| Crystal | System | Method | Remark | Result |
|---|---|---|---|---|
| InGaZnO$_{4}$ (amorphous) | O atom (bonded to 2 In and 1 Ga; 3.80 Å from the defect) at an O vacancy holding two H (charge +2; as one H on metal and a hydroxyl; the missing O was bonded to 3 In and 1 Zn; nearest metals In at 1.8 Å, Zn at 2.0 Å, In at 2.4 Å, In at 2.6 Å and Ga at 3.5 Å) | DFT (r2SCAN) | not checked against measurements; a learned potential made the glass; includes a lasting rearrangement of the glass; without the cell's charged background, about 0.2 eV higher per unit of positive charge; with the core hole its sign may differ | O 1s binding energy shift in the initial-state approximation, relative to the O mean in the pristine film -0.38 eV; O 1s BE shift (initial state only, same atom, defective minus pristine) -0.05 eV |
| amorphous Ga-Zn-O with Ga:Zn = 2:1 | O atom (bonded to 2 Ga and 1 Zn; to 1 Ga and 2 Zn without the defect; 2.89 Å from the defect) at interstitial H (charge -1; as a hydroxyl; nearest metals Zn at 2.6 Å, Zn at 2.6 Å, Zn at 2.6 Å, Zn at 2.7 Å and Zn at 2.7 Å) | DFT (r2SCAN) | not checked against measurements; a learned potential made the glass; metals trap two of the electrons, and in HSE06 such forms are almost never as stable as charge +1; includes a lasting rearrangement of the glass; without the cell's charged background, about 0.2 eV higher per unit of positive charge; with the core hole its sign may differ | O 1s binding energy shift in the initial-state approximation, relative to the O mean in the pristine film -0.36 eV; O 1s BE shift (initial state only, same atom, defective minus pristine) 0.14 eV |
| amorphous multicomponent oxide with In, Ga and Zn cations in a mole ratio of 5:1:3 | O atom (bonded to 2 In and 1 Zn; to 2 In and 2 Zn without the defect; 1.64 Å from the defect) at interstitial H (charge +1; as a hydroxyl; nearest metals Zn at 2.4 Å, In at 2.7 Å, In at 2.9 Å, In at 2.9 Å and In at 2.9 Å) | DFT (r2SCAN) | not checked against measurements; a learned potential made the glass; includes a lasting rearrangement of the glass; without the cell's charged background, about 0.2 eV higher per unit of positive charge; with the core hole its sign may differ | O 1s binding energy shift in the initial-state approximation, relative to the O mean in the pristine film -0.52 eV; O 1s BE shift (initial state only, same atom, defective minus pristine) -0.39 eV |
| amorphous Ga-Zn oxide (Ga:Zn = 1:5) | O atom (bonded to 4 Zn; 3.02 Å from the defect) at interstitial H (charge -1; as H on metal; nearest metals Zn at 1.6 Å, Zn at 1.7 Å, Zn at 2.2 Å, Zn at 2.8 Å and Zn at 3.2 Å) | DFT (r2SCAN) | not checked against measurements; a learned potential made the glass; usually not the lowest form at this charge; includes a lasting rearrangement of the glass; without the cell's charged background, about 0.2 eV higher per unit of positive charge; with the core hole its sign may differ | O 1s binding energy shift in the initial-state approximation, relative to the O mean in the pristine film -0.04 eV; O 1s BE shift (initial state only, same atom, defective minus pristine) 0.09 eV |
| amorphous multicomponent oxide with In, Ga and Zn cations in a mole ratio of 4:2:3 | O atom (bonded to 2 In, 1 Ga and 1 Zn; 3.52 Å from the defect) at interstitial H (charge -1; as a hydroxyl; nearest metals Ga at 2.2 Å, Zn at 2.2 Å, Ga at 2.5 Å, Zn at 2.6 Å and In at 3.1 Å) | DFT (r2SCAN) | not checked against measurements; a learned potential made the glass; metals trap two of the electrons, and in HSE06 such forms are almost never as stable as charge +1; includes a lasting rearrangement of the glass; without the cell's charged background, about 0.2 eV higher per unit of positive charge; with the core hole its sign may differ | O 1s binding energy shift in the initial-state approximation, relative to the O mean in the pristine film -0.14 eV; O 1s BE shift (initial state only, same atom, defective minus pristine) -0.15 eV |
| amorphous In-Ga-Zn oxide (In:Ga:Zn = 1:3:6) | O atom (bonded to 1 Ga and 2 Zn; 2.80 Å from the defect) at an O vacancy holding two H (charge 0; as two H on metals; the missing O was bonded to 1 Ga and 3 Zn; nearest metals Ga at 1.9 Å, Zn at 2.0 Å, Zn at 2.0 Å, Zn at 2.3 Å and Ga at 3.4 Å) | DFT (r2SCAN) | not checked against measurements; a learned potential made the glass; with the core hole its sign may differ | O 1s binding energy shift in the initial-state approximation, relative to the O mean in the pristine film -0.66 eV; O 1s BE shift (initial state only, same atom, defective minus pristine) 0.06 eV |
| amorphous In-Zn-O with In:Zn = 1:5 | O atom (neighbours Zn at 1.91 Å (which has 3 O), Zn at 2.01 Å (3 O), In at 2.18 Å (5 O), In at 2.26 Å (5 O); 2.08 Å from the defect) at an O vacancy holding one H (charge -1; as H on metal; the missing O was bonded to 1 In and 3 Zn; nearest metals Zn at 1.8 Å, Zn at 2.2 Å, In at 2.3 Å, Zn at 2.5 Å and Zn at 3.1 Å) | DFT (r2SCAN) | not checked against measurements; a learned potential made the glass; it may ionize in a larger cell; metals trap two of the electrons, and in HSE06 such forms are almost never as stable as charge +1; without the cell's charged background, about 0.2 eV higher per unit of positive charge; with the core hole its sign may differ | O 1s binding energy shift in the initial-state approximation, relative to the O mean in the pristine film 0.01 eV; O 1s BE shift (initial state only, same atom, defective minus pristine) 0.27 eV |
| amorphous multicomponent oxide with In, Ga and Zn cations in a mole ratio of 1:2:1 | O atom (bonded to 1 Ga and 2 Zn; 2.76 Å from the defect) at interstitial H (charge -1; as a hydroxyl; nearest metals Zn at 2.3 Å, Ga at 2.4 Å, Zn at 2.9 Å, In at 2.9 Å and Ga at 3.0 Å) | DFT (r2SCAN) | not checked against measurements; a learned potential made the glass; metals trap two of the electrons, and in HSE06 such forms are almost never as stable as charge +1; includes a lasting rearrangement of the glass; without the cell's charged background, about 0.2 eV higher per unit of positive charge; with the core hole its sign may differ | O 1s binding energy shift in the initial-state approximation, relative to the O mean in the pristine film -0.58 eV; O 1s BE shift (initial state only, same atom, defective minus pristine) -0.33 eV |
| amorphous Ga2O3 | O atom (bonded to 4 Ga; 3.22 Å from the defect) at interstitial H (charge +1; as a hydroxyl; nearest metals Ga at 2.3 Å, Ga at 2.4 Å, Ga at 2.4 Å, Ga at 2.8 Å and Ga at 3.0 Å) | DFT (r2SCAN) | not checked against measurements; a learned potential made the glass; without the cell's charged background, about 0.2 eV higher per unit of positive charge; with the core hole its sign may differ | O 1s binding energy shift in the initial-state approximation, relative to the O mean in the pristine film 0.75 eV; O 1s BE shift (initial state only, same atom, defective minus pristine) 0.40 eV |
| amorphous multicomponent oxide with In, Ga and Zn cations in a mole ratio of 2:1:1 | O atom (bonded to 3 In and 1 Zn; 3.66 Å from the defect) at interstitial H (charge +1; as a hydroxyl; nearest metals In at 2.6 Å, Ga at 2.6 Å, In at 2.7 Å, Ga at 2.8 Å and In at 2.8 Å) | DFT (r2SCAN) | not checked against measurements; a learned potential made the glass; without the cell's charged background, about 0.2 eV higher per unit of positive charge; with the core hole its sign may differ | O 1s binding energy shift in the initial-state approximation, relative to the O mean in the pristine film 0.19 eV; O 1s BE shift (initial state only, same atom, defective minus pristine) 0.09 eV |
| amorphous In-Zn oxide (In:Zn = 1:1) | interstitial H (charge +1) | DFT (r2SCAN) | not checked against measurements; a learned potential made the glass; without the cell's charged background, about 0.2 eV higher per unit of positive charge; with the core hole its sign may differ; some sites aren't minima in HSE06; most sites include a lasting rearrangement of the glass | initial-state O 1s core-electron binding energy shift (ΔCEBE) from the same atoms in the defect-free host, averaged over non-hydroxyl O within 4 Å of the defect, mean of 15 sites sampled 0.06 eV; initial-state O 1s binding energy shift (averaged over non-hydroxyl O within 4 Å of the defect, relative to the same atoms in the defect-free structure, minimum of 15 sites) -0.03 eV; initial-state O 1s BE shift (avg. over non-OH O within 4 Å of the defect vs. same atoms without it, max. of 15 sites) 0.21 eV |
| amorphous multicomponent oxide with In, Ga and Zn cations in a mole ratio of 5:1:6 | O atom (bonded to 3 In and 1 Zn; 2.85 Å from the defect) at interstitial H (charge -1; as H on metal; nearest metals Zn at 1.9 Å, In at 2.0 Å, In at 2.2 Å, Zn at 3.2 Å and Ga at 3.3 Å) | DFT (r2SCAN) | not checked against measurements; a learned potential made the glass; usually not the lowest form at this charge; without the cell's charged background, about 0.2 eV higher per unit of positive charge; with the core hole its sign may differ | O 1s binding energy shift in the initial-state approximation, relative to the O mean in the pristine film 0.00 eV; O 1s BE shift (initial state only, same atom, defective minus pristine) -0.25 eV |
| amorphous In-Ga-Zn oxide (In:Ga:Zn = 4:1:1) | O atom (neighbours Ga at 1.88 Å (which has 5 O), Ga at 1.94 Å (5 O), Zn at 2.13 Å (6 O), In at 2.49 Å (6 O)), defect-free, quenched sample 2 | DFT (r2SCAN) | not checked against measurements; a learned potential made the glass | O 1s binding energy shift in the initial-state approximation, relative to the O mean in the pristine film -0.12 eV |
| amorphous multicomponent oxide with In, Ga and Zn cations in a mole ratio of 3:1:2 | O atom (bonded to 2 In and 1 Ga; 3.17 Å from the defect) at an O vacancy (charge 0; the missing O was bonded to 4 In; nearest metals In at 1.7 Å, In at 2.1 Å, In at 2.2 Å, In at 2.4 Å and Ga at 3.4 Å) | DFT (r2SCAN) | not checked against measurements; a learned potential made the glass; includes a lasting rearrangement of the glass; with the core hole its sign may differ | O 1s binding energy shift in the initial-state approximation, relative to the O mean in the pristine film -0.54 eV; O 1s BE shift (initial state only, same atom, defective minus pristine) -0.19 eV |
| amorphous In-Zn-O with In:Zn = 2:1 | O atom (bonded to 2 In and 2 Zn; 2.83 Å from the defect) at an O vacancy holding two H (charge 0; as two H on metals; the missing O was bonded to 2 In and 2 Zn; nearest metals In at 2.1 Å, Zn at 2.2 Å, Zn at 2.3 Å, In at 2.3 Å and Zn at 3.3 Å) | DFT (r2SCAN) | not checked against measurements; a learned potential made the glass; with the core hole its sign may differ | O 1s binding energy shift in the initial-state approximation, relative to the O mean in the pristine film 0.32 eV; O 1s BE shift (initial state only, same atom, defective minus pristine) 0.06 eV |
| amorphous In-Ga-Zn oxide (In:Ga:Zn = 1:1:4) | O atom (bonded to 1 Ga and 3 Zn; 3.86 Å from the defect) at interstitial H (charge -1; as H on metal; nearest metals Ga at 1.6 Å, Zn at 2.6 Å, Zn at 2.9 Å, Zn at 3.0 Å and Zn at 3.0 Å) | DFT (r2SCAN) | not checked against measurements; a learned potential made the glass; usually not the lowest form at this charge; without the cell's charged background, about 0.2 eV higher per unit of positive charge; with the core hole its sign may differ | O 1s binding energy shift in the initial-state approximation, relative to the O mean in the pristine film 0.31 eV; O 1s BE shift (initial state only, same atom, defective minus pristine) 0.04 eV |
| amorphous multicomponent oxide with In, Ga and Zn cations in a mole ratio of 3:2:1 | O atom (bonded to 3 In and 1 Ga; 3.38 Å from the defect) at an O vacancy holding one H (charge +1; as H on metal; the missing O was bonded to 2 In and 2 Ga; nearest metals In at 2.0 Å, Ga at 2.3 Å, In at 2.3 Å, Ga at 2.4 Å and In at 2.9 Å) | DFT (r2SCAN) | not checked against measurements; a learned potential made the glass; without the cell's charged background, about 0.2 eV higher per unit of positive charge; with the core hole its sign may differ | O 1s binding energy shift in the initial-state approximation, relative to the O mean in the pristine film 0.39 eV; O 1s BE shift (initial state only, same atom, defective minus pristine) 0.09 eV |
| amorphous In-Zn oxide (In:Zn = 1:3) | O atom (bonded to 1 In and 4 Zn; to 1 In and 3 Zn without the defect; 3.82 Å from the defect) at interstitial H (charge -1; as a hydroxyl; nearest metals Zn at 2.3 Å, Zn at 2.4 Å, Zn at 2.5 Å, Zn at 2.7 Å and Zn at 2.9 Å) | DFT (r2SCAN) | not checked against measurements; a learned potential made the glass; it may ionize in a larger cell; metals trap two of the electrons, and in HSE06 such forms are almost never as stable as charge +1; includes a lasting rearrangement of the glass; without the cell's charged background, about 0.2 eV higher per unit of positive charge; with the core hole its sign may differ | O 1s binding energy shift in the initial-state approximation, relative to the O mean in the pristine film 0.41 eV; O 1s BE shift (initial state only, same atom, defective minus pristine) -0.03 eV |
| amorphous In-Ga-O with In:Ga = 3:1 | O atom (bonded to 3 In; 2.70 Å from the defect) at an O vacancy holding one H (charge +1; as H on metal; the missing O was bonded to 4 In; nearest metals In at 2.1 Å, In at 2.2 Å, In at 2.3 Å, In at 3.0 Å and Ga at 3.3 Å) | DFT (r2SCAN) | not checked against measurements; a learned potential made the glass; without the cell's charged background, about 0.2 eV higher per unit of positive charge; with the core hole its sign may differ | O 1s binding energy shift in the initial-state approximation, relative to the O mean in the pristine film -0.38 eV; O 1s BE shift (initial state only, same atom, defective minus pristine) 0.10 eV |
| amorphous multicomponent oxide with In, Ga and Zn cations in a mole ratio of 2:1:2 | O atom (bonded to 1 In, 1 Ga and 1 Zn; 3.03 Å from the defect) at interstitial H (charge -1; as H on metal; nearest metals Zn at 1.6 Å, Zn at 1.7 Å, Ga at 2.8 Å, Zn at 3.3 Å and Ga at 3.3 Å) | DFT (r2SCAN) | not checked against measurements; a learned potential made the glass; usually not the lowest form at this charge; without the cell's charged background, about 0.2 eV higher per unit of positive charge; with the core hole its sign may differ | O 1s binding energy shift in the initial-state approximation, relative to the O mean in the pristine film -0.09 eV; O 1s BE shift (initial state only, same atom, defective minus pristine) 0.04 eV |
| amorphous multicomponent oxide with In, Ga and Zn cations in a mole ratio of 1:4:1 | O atom (bonded to 2 Ga and 1 Zn; 3.27 Å from the defect) at interstitial H (charge -1; as a hydroxyl; nearest metals Ga at 2.4 Å, In at 2.4 Å, Ga at 2.6 Å, Ga at 2.7 Å and Ga at 3.3 Å) | DFT (r2SCAN) | not checked against measurements; a learned potential made the glass; metals trap two of the electrons, and in HSE06 such forms are almost never as stable as charge +1; includes a lasting rearrangement of the glass; without the cell's charged background, about 0.2 eV higher per unit of positive charge; with the core hole its sign may differ | O 1s binding energy shift in the initial-state approximation, relative to the O mean in the pristine film -0.20 eV; O 1s BE shift (initial state only, same atom, defective minus pristine) -0.26 eV |
| amorphous multicomponent oxide with In, Ga and Zn cations in a mole ratio of 1:3:2 | O atom (bonded to 2 Ga and 2 Zn; to 2 Ga and 1 Zn without the defect; 3.16 Å from the defect) at an O vacancy (charge +2; the missing O was bonded to 2 In and 1 Zn; nearest metals In at 2.2 Å, In at 2.5 Å, Zn at 2.7 Å, Ga at 3.4 Å and Ga at 3.5 Å) | DFT (r2SCAN) | not checked against measurements; a learned potential made the glass; includes a lasting rearrangement of the glass; without the cell's charged background, about 0.2 eV higher per unit of positive charge; with the core hole its sign may differ | O 1s binding energy shift in the initial-state approximation, relative to the O mean in the pristine film -0.18 eV; O 1s BE shift (initial state only, same atom, defective minus pristine) 0.16 eV |
| amorphous multicomponent oxide with In, Ga and Zn cations in a mole ratio of 3:1:1 | O atom (bonded to 4 Zn; 3.07 Å from the defect) at interstitial H (charge +1; as a hydroxyl; nearest metals Zn at 2.4 Å, Zn at 2.4 Å, In at 2.6 Å, Zn at 2.8 Å and Zn at 2.9 Å) | DFT (r2SCAN) | not checked against measurements; a learned potential made the glass; without the cell's charged background, about 0.2 eV higher per unit of positive charge; with the core hole its sign may differ | O 1s binding energy shift in the initial-state approximation, relative to the O mean in the pristine film 0.66 eV; O 1s BE shift (initial state only, same atom, defective minus pristine) 0.28 eV |
| amorphous Ga-Zn oxide (Ga:Zn = 1:2) | O atom (bonded to 2 Ga and 2 Zn; 2.89 Å from the defect) at interstitial H (charge -1; as H on metal; nearest metals Ga at 1.6 Å, Zn at 1.8 Å, Zn at 2.8 Å, Ga at 2.9 Å and Ga at 2.9 Å) | DFT (r2SCAN) | not checked against measurements; a learned potential made the glass; usually not the lowest form at this charge; without the cell's charged background, about 0.2 eV higher per unit of positive charge; with the core hole its sign may differ | O 1s binding energy shift in the initial-state approximation, relative to the O mean in the pristine film 0.13 eV; O 1s BE shift (initial state only, same atom, defective minus pristine) 0.11 eV |
| amorphous In-Zn-O with In:Zn = 1:2 | O atom (bonded to 1 In and 3 Zn; 3.21 Å from the defect) at an O vacancy holding one H (charge -1; as H on metal; the missing O was bonded to 1 In and 2 Zn; nearest metals Zn at 1.8 Å, Zn at 2.0 Å, In at 2.2 Å, In at 3.2 Å and Zn at 3.3 Å) | DFT (r2SCAN) | not checked against measurements; a learned potential made the glass; it may ionize in a larger cell; metals trap two of the electrons, and in HSE06 such forms are almost never as stable as charge +1; without the cell's charged background, about 0.2 eV higher per unit of positive charge; with the core hole its sign may differ | O 1s binding energy shift in the initial-state approximation, relative to the O mean in the pristine film 0.32 eV; O 1s BE shift (initial state only, same atom, defective minus pristine) 0.02 eV |
| amorphous In-Ga-Zn oxide (In:Ga:Zn = 10:1:1) | O atom (bonded to 3 In; 2.51 Å from the defect) (the higher in shift of 2 such) at an O vacancy holding two H (charge 0; as two H on metals; the missing O was bonded to 3 In; nearest metals In at 1.7 Å, In at 2.3 Å, In at 2.3 Å, In at 3.1 Å and In at 3.6 Å) | DFT (r2SCAN) | not checked against measurements; a learned potential made the glass; with the core hole its sign may differ | O 1s binding energy shift in the initial-state approximation, relative to the O mean in the pristine film -0.02 eV; O 1s BE shift (initial state only, same atom, defective minus pristine) -0.28 eV |
| amorphous multicomponent oxide with In, Ga and Zn cations in a mole ratio of 1:1:2 | O atom (bonded to 2 In and 3 Zn; to 2 In and 2 Zn without the defect; 3.19 Å from the defect) at an O vacancy (charge 0; the missing O was bonded to 2 In and 2 Zn; nearest metals Zn at 1.7 Å, In at 2.2 Å, In at 2.6 Å, Zn at 3.0 Å and Ga at 3.1 Å) | DFT (r2SCAN) | not checked against measurements; a learned potential made the glass; with the core hole its sign may differ | O 1s binding energy shift in the initial-state approximation, relative to the O mean in the pristine film 0.19 eV; O 1s BE shift (initial state only, same atom, defective minus pristine) -0.06 eV |
| amorphous Ga-Zn-O with Ga:Zn = 5:1 | O atom (bonded to 2 Ga and 2 Zn; 2.84 Å from the defect) at interstitial H (charge +1; as a hydroxyl; nearest metals Zn at 2.4 Å, Ga at 2.6 Å, Ga at 2.6 Å, Zn at 2.8 Å and Zn at 2.8 Å) | DFT (r2SCAN) | not checked against measurements; a learned potential made the glass; without the cell's charged background, about 0.2 eV higher per unit of positive charge; with the core hole its sign may differ | O 1s binding energy shift in the initial-state approximation, relative to the O mean in the pristine film -0.28 eV; O 1s BE shift (initial state only, same atom, defective minus pristine) 0.25 eV |
| amorphous In-Zn oxide (In:Zn = 5:1) | O atom (bonded to 4 In; 3.94 Å from the defect) at an O vacancy (charge 0; the missing O was bonded to 1 In and 2 Zn; nearest metals In at 1.7 Å, Zn at 1.7 Å, Zn at 2.6 Å, In at 3.5 Å and In at 3.6 Å) | DFT (r2SCAN) | not checked against measurements; a learned potential made the glass; with the core hole its sign may differ | O 1s binding energy shift in the initial-state approximation, relative to the O mean in the pristine film -0.22 eV; O 1s BE shift (initial state only, same atom, defective minus pristine) -0.17 eV |
| amorphous In2O3 | O atom (bonded to 4 In; 3.09 Å from the defect) at an O vacancy holding one H (charge +1; as H on metal; the missing O was bonded to 4 In; nearest metals In at 1.9 Å, In at 2.2 Å, In at 2.3 Å, In at 2.5 Å and In at 3.7 Å) | DFT (r2SCAN) | not checked against measurements; a learned potential made the glass; without the cell's charged background, about 0.2 eV higher per unit of positive charge; with the core hole its sign may differ | O 1s binding energy shift in the initial-state approximation, relative to the O mean in the pristine film 0.32 eV; O 1s BE shift (initial state only, same atom, defective minus pristine) 0.12 eV |